{"compound": "adsorbate-free NiAl(110)", "system": "ordered monolayer of the carboxylic acid C3H6O2 (R-COOH → RCOO* + ½ H2, R = ethyl)", "method": "rev-vdW-DF2", "remark": "this kind of calculation missed its lab check", "surface coverage giving the lowest energy per molecule, out of 3.46 and 4.33 [molecules/nm²]": 4.33}
{"compound": "bare GaN(10-10)", "system": "ordered monolayer of the thiol C6H6S (R-SH → RS* + H*, R = phenyl, H* on a surface anion)", "method": "rev-vdW-DF2", "remark": "this kind of calculation missed its lab check", "SAM packing density with the lowest energy per adsorbate (2.43 vs 3.04 vs 4.06) [molecules/nm²]": 2.43}
{"compound": "unmodified ZrO2(-111) in the monoclinic phase", "system": "ordered monolayer of the carboxylic acid C7HF5O2 (R-COOH → RCOO* + H*, R = pentafluorophenyl, H* on a surface anion)", "method": "BEEF-vdW on rev-vdW-DF2 geometries", "remark": "this kind of calculation missed its lab check", "surface coverage giving the lowest energy per molecule, out of 2.25 and 3.38 [molecules/nm²]": 2.25}
{"compound": "bare rutile SnO2(110)", "system": "ordered monolayer of the sulfonic acid C8H18O3S (R-SO3H → RSO3* + H*, R = octyl, H* on a surface anion)", "method": "BEEF-vdW on rev-vdW-DF2 geometries", "remark": "this kind of calculation missed its lab check; sensitive to the slab's thickness; at one density or more, not every molecule is bonded to the surface", "SAM packing density with the lowest energy per adsorbate (2.33 vs 3.11 vs 4.66) [molecules/nm²]": 2.33}
{"compound": "Pd(111) (clean surface)", "system": "ordered monolayer of the carboxylic acid C9H18O2 (R-COOH → RCOO* + ½ H2, R = octyl)", "method": "optB88-vdW on rev-vdW-DF2 geometries", "remark": "this kind of calculation missed its lab check; r2SCAN+rVV10's magnetism here may be an artefact", "SAM packing density with the lowest energy per adsorbate (3.81 vs 4.36 vs 5.09) [molecules/nm²]": 3.81}
{"compound": "bare tetragonal SrTiO3(001), TiO2-ended", "system": "ordered monolayer of the amine C8H19N (R-NH2 → RNH2*, R = octyl)", "method": "optB88-vdW on rev-vdW-DF2 geometries", "remark": "this kind of calculation missed its lab check", "surface coverage giving the lowest energy per molecule, out of 3.3 and 4.95 [molecules/nm²]": 3.30}